DFT results

According to PBE, CeSF (cerium fluorosulfide) [No. 129] has a volumetric mass density of 5.73 g/cm3, a formation energy with respect to competing phases of -24 meV atom⁻¹ and a cohesive energy (E$_{coh}$) of 5.79 eV/atom. As measured, it has a density of 5.67 g/cm³ (tetragonal PbFCl type, X-ray density).
At the r2SCAN+rVV10 level, FeCoPt2 [I-4m2] shows a volumetric mass density of 15.53 g/cm3, a formation energy with respect to competing phases of 88 meV atom⁻¹, a cohesive energy (E$_{coh}$) of 5.74 eV/atom and a N(E$_F$) of 0.60 per eV per atom.